crystal; space group; functional; remark; result
Al1 Lu1; Pbcm, #57; r2SCAN; -; "ratio of absorption cross-section to particle volume for a small sphere suspended in water at wavelengths of 400 to 700 nm 17 μm²/μm³; ratio of absorption cross-section to particle volume for a small sphere suspended in water at wavelengths of 700 to 1350 nm 4.6 μm²/μm³"
Mn2 O8 Sr3 Y1; Amm2, #38; r2SCAN+U; -; calculated band gap E_g 0.00 eV
Ba2 Ga1 Ge3 In4; P-4m2, #115; r2SCAN; metallic, and in good metals electrons carry most of the heat; "bulk-to-shear modulus ratio 4.42; longitudinal acoustic velocity 3.12 km/s; speed of sound (transverse waves) 1.30 km/s; average sound velocity 1.47 km/s; Debye temperature 146 K; minimal lattice thermal conductivity (k_min) 0.35 W/(m·K)"
O4 Rb1 Si1 Y1; P21/m, #11; HSE06; -; "calculated E_g^dir 6.24 eV; calculated E_g^SOC 6.25 eV"
Sr6RhPt2; P-31m; r2SCAN; -; calculated E_g^SOC 0.00 eV
H1 I1 Se1 Zr1; R3m, #160; r2SCAN+rVV10; -; "magnitude of the I quadrupole coupling constant 209 MHz; highest zero-field quadrupole resonance frequency of the I nuclei 62.6 MHz"
YbTaH7; P21/m; r2SCAN; -; "minimum tantalum–hydrogen bond distance d_min 1.80 Å; minimum ytterbium–hydrogen bond distance d_min 2.22 Å"
Br1 In1 O4 Y2; Cmcm, #63; r2SCAN; -; "E_above_hull 28 meV atom⁻¹; cohesive energy E_c 5.89 eV atom⁻¹; mass density 5.48 g/cm³"
Eu2MoO4(AsO4); I-4; r2SCAN; -; "μ_0M 0.96 T; spin polarization at the Fermi level 100 %"
Ag2 F8 La1 Zn1; P-1, #2; r2SCAN; -; "μ_0M 0.068 T; spin polarization at the Fermi level -100 %"
Al1 Se3 Y4; Cmmm, #65; r2SCAN+rVV10; -; electronic density of states at the Fermi level N(E_F) 0.37 per eV per atom
Ca2 Mg3 Sr2; Cmmm, #65; r2SCAN; -; "electric field gradient V_zz at Sr 2.01 ×10²¹ V/m²; η of the EFG at Sr 0.44; magnitude of the Sr quadrupole coupling constant 14.8 MHz; highest zero-field quadrupole resonance frequency of the Sr nuclei 2.43 MHz; electric field gradient V_zz at Ca -0.73 ×10²¹ V/m²; η of the EFG at Ca 0.67"